HSE06 gives N on Al's site in wurtzite AlN [P63mc] (charge -3, spin 1/2, about C1 symmetry, nucleus: N with 1 N at 1.34 Å and 2 Al at 1.79 to 1.97 Å, part of the defect and with the most spin) a smallest-magnitude principal value of the ¹⁴N hyperfine tensor of -0.38 MHz, a ¹⁴N HFC principal value A_ii (second largest in magnitude) of -1.44 MHz, a ¹⁴N HFC tensor principal value of greatest magnitude of 69.8 MHz and a core spin-polarisation contribution to the ¹⁴N Fermi contact term of -22.9 MHz.
r2SCAN gives a carbon atom occupying a nitrogen lattice site in Al₇BN₈ [#8] (chemically ordered alloy, host site 2a with 1 B/3 Al coordination, d_avg = 1.83 Å) a number of unpaired spins in charge state +3 of 0.0, a number of unpaired spins in charge state +2 of 1, a number of unpaired spins in charge state 0 of 1, a number of unpaired spins in charge state -1 of 0.0, a C site-projected magnetic moment inside the PAW augmentation sphere, defect charge +2 of 0.32 μB and a C site-projected magnetic moment inside the PAW augmentation sphere, defect charge 0 of 0.34 μB.
a collision-limit estimate on PBE0-D3(BJ) gives the gas-phase reaction SnEtCl3 → SnEtCl2 + Cl (remark: not checked against measurements) an upper-limit estimate of log10(k_∞ / s⁻¹) at T = 200 °C of -22.7, an upper-limit estimate of log10(k_∞ / s⁻¹) at T = 300 °C of -15.7 and an upper-limit estimate of log10(k_∞ / s⁻¹) at T = 400 °C of -10.9.
r2SCAN+rVV10 gives one Ne atom in Nb₂O₅ with an amorphous structure (min.-energy site, 1 cell, d(center–nearest atom) = 2.75 Å in pristine glass, min. contact d(Ne···O) = 2.81 Å) (remark: not checked against measurements; a learned potential made the glass) an incorporation energy relative to the isolated gas species (negative if bound) of -0.15 eV and a solution-energy zero-point correction ΔE_ZPE of 0.02 eV.
LAK + Boltzmann transport with a constant mean free path predicts that ZrCu2Zn [Fm-3m] (r2SCAN structure) (remark: the same calculation in r2SCAN missed its lab check) has a low-field Hall coefficient R_0 at T = 295 K of 3.59 ×10⁻¹⁰ m³/C.
r2SCAN+rVV10 gives Ca/Si co-substituted AlN in the layered hexagonal phase, kept flat, with cation-site fractions of 25% and 25%, respectively (0 GPa, Al₂₄Ca₁₂Si₁₂N₄₈ quasirandom supercell, single configuration) a cell volume per cation of 22.39 Å³ and a lattice constant ratio (c/a) of 1.306.
rev-vdW-DF2 gives an ordered monolayer of the sulfonic acid C8H18O3S (R-SO3H → RSO3* + H*, R = octyl, H* on a surface anion) on bare (111)-oriented Cu₂O surface (1-molecule cell, 3.23 molecules/nm²) (remark: this kind of calculation missed its lab check; such changes were mostly too negative; a non-stoichiometric surface may be more stable; includes a rearrangement of the surface) a coating-induced vacuum level shift without band bending of -0.80 eV.
r2SCAN+rVV10 gives wurtzite Ga₀.₇₅Sc₀.₂₅N with 4.17% La on the cation sublattice (σ = 0, Ga₃₄Sc₁₂La₂N₄₈ SQS (one configuration), lowest path found for P reversal of 48 f.u., no constraint on the path) a volume per cation at the transition state of 25.23 Å³, a c/a ratio at the transition state of 1.597 and a calculated E_gap (at the transition state) of 2.4 eV.